Calculated properties

AsCNbTi in P6<sub>3</sub>mc
functional: r2SCAN-L
N(E) within ~0.2 eV of E<sub>F</sub>: 0.246 states/eV per atom

Sc2GaAl3P6 in P31m
functional: LDA
m<sub>h</sub>* (harmonic average over directions): 3.196 m_0

Ag<sub>3</sub>InZr<sub>4</sub> in P4/mmm
functional: SevenNet-0 (machine-learned potential)
G<sub>H</sub>: 25.12 GPa
polycrystalline Young's modulus (Hill): 69.85 GPa
elastic constant C<sub>11</sub>: 114.9 GPa
elastic constant C<sub>12</sub>: 85.70 GPa
elastic constant C<sub>13</sub>: 110.3 GPa
elastic constant C<sub>33</sub>: 179.1 GPa

HfThCl8 in I-4m2
functional: CAM-B3LYP+SOC
remark: without LO-TO splitting
highest-frequency Γ mode without LO–TO splitting: 348 cm^-1

CuGaNiSr in R3m
functional: MACE-MPA-0 (machine-learned potential)
G<sub>H</sub>: 25.16 GPa
polycrystalline Young's modulus (Hill): 64.64 GPa
elastic constant C<sub>11</sub>: 126.7 GPa
elastic constant C<sub>12</sub>: 52.87 GPa
elastic constant C<sub>13</sub>: 11.71 GPa
elastic constant C<sub>33</sub>: 74.63 GPa

BaCa<sub>2</sub>Mg in Fm-3m
functional: HSE06
mean atomic volume: 39.9 Å3/atom

Ag<sub>4</sub>Pd<sub>2</sub>Pt<sub>3</sub> in Fmm2
functional: PBEsol
N(E) within ~0.4 eV of E<sub>F</sub>: 0.775 states/eV per atom
G<sub>H</sub>: 58.20 GPa
polycrystalline Young's modulus (Hill): 158.1 GPa
highest Gamma-point phonon wavenumber of the calculated cell: 188.5 cm^-1
alloy formation enthalpy from the I4/mmm parent compounds Pd<sub>5</sub>Ag<sub>4</sub> and Pt<sub>5</sub>Ag<sub>4</sub>: 3.398 meV/atom
Poisson's ratio from the Hill-averaged bulk and shear moduli: 0.358

BaHfAs2O8 in C2/m
functional: HSE06
theoretical bandgap: 6.09 eV